Crystal & Space group & System & Functional & Result \\
\hline
MoCs$_{3}$S$_{3}$ & C2/m, #12 & - & r²SCAN+rVV10 & CBM effective mass 2.40 mₑ \\
AlNi$_{4}$Zr$_{2}$Si$_{3}$ & P$\bar{4}$m2, #115 & - & r²SCAN & magnitude of C$_{Q}$(Al) 4.10 MHz; highest-frequency Al NQR line 1.23 MHz \\
ReBa$_{2}$O$_{3}$N & Cmcm, #63 & - & r²SCAN & PDOS(E$_{F}$) of barium 5d orbitals per eV per atom of Ba 0.068; PDOS(E$_{F}$) of rhenium 5d orbitals per eV per atom of Re 1.46; PDOS(E$_{F}$) of oxygen 2p orbitals per eV per atom of O 0.17; PDOS(E$_{F}$) of nitrogen 2p orbitals per eV per atom of N 0.074 \\
Cu$_{9}$O$_{20}$P$_{4}$H$_{2}$ & P$\bar{1}$, #2 & - & r²SCAN & shear modulus 47.7 GPa; Young's modulus E 124 GPa; transverse contraction ratio 0.30; density 4.50 g/cc; bulk modulus under hydrostatic loading 98.7 GPa; universal anisotropy factor A$_{U}$ 0.99 \\
Ti$_{5}$B$_{2}$Te & I4/mcm, #140 & - & r²SCAN & electronic density of states at the Fermi level N(E$_{F}$) 0.93 per eV per atom \\
AlCsSi & P4/nmm, #129 & - & r²SCAN+rVV10 & number of 5p electrons per cesium atom in filled states 5.9; centroid of the occupied Cs 5p PDOS (E$_{F}$ = 0) -10.20 eV; number of 3p electrons per aluminum atom in filled states 1.9; centroid of the occupied Al 3p PDOS (E$_{F}$ = 0) -4.30 eV; number of 3p electrons per silicon atom in filled states 3.4; centroid of the occupied Si 3p PDOS (E$_{F}$ = 0) -2.10 eV \\
RbK2AgF6 & P21/c & - & r²SCAN & spontaneous magnetization 0.13 T \\
TaFeSe$_{3}$ & P2$_{1}$/m, #11 & - & r²SCAN+rVV10 & ⟨q$_{Bader}$⟩(Fe) 0.57 e; ⟨q$_{Bader}$⟩(Ta) 1.71 e; ⟨q$_{Bader}$⟩(Se) -0.76 e \\
GdSbAt6 & C2 & 155Gd Mössbauer spectrum & r²SCAN+rVV10 & Gd Mössbauer isomer shift with respect to a source in SmPd$_{3}$ 0.52 mm/s; quadrupole coupling eQV_zz at the Gd site 0.23 mm/s; main component V$_{zz}$ of the EFG tensor at Gd 0.52 ×10²¹ V/m²; EFG asymmetry parameter η at the Gd site 0.37 \\
BaTmCo4O7 & P1 & - & r²SCAN+U & number of 5p electrons per barium atom in filled states 5.9; occupied Ba 5p band center relative to the valence band maximum -12.08 eV; number of 5d electrons per thulium atom in filled states 1.2; occupied Tm 5d band center relative to the valence band maximum -3.70 eV; number of 3d electrons per cobalt atom in filled states 7.1; occupied Co 3d band center relative to the valence band maximum -3.27 eV \\
CaSb$_{4}$O$_{4}$(SO$_{4}$)$_{2}$(OH)$_{2}$·2H$_{2}$O & C2/c, #15 & - & r²SCAN+rVV10 & ΔE$_{f}$ -1.56 eV atom⁻¹ \\
PtCu7 & Fm-3m & - & r²SCAN & PDOS(E$_{F}$) of platinum 5d orbitals per eV per atom of Pt 0.21; PDOS(E$_{F}$) of copper 3d orbitals per eV per atom of Cu 0.089 \\